| Formula | Symmetry | System | Functional | Calculated smallest direct gap [eV] |
|---|---|---|---|---|
| K3AgCl4 | Cmmm | - | evGW0@r2SCAN | 5.990 |
| CdZn4SeTe4 | R3m | - | TASK | 1.574 |
| La4Se3SCl4 | Pm | +2.4% biaxial strain parallel to (001), zero out-of-plane strain | M08-HX | 4.461 |
| SnGeO4 | I-4m2 | -2.4% biaxial strain parallel to (001), zero out-of-plane strain | HSE06 | 4.305 |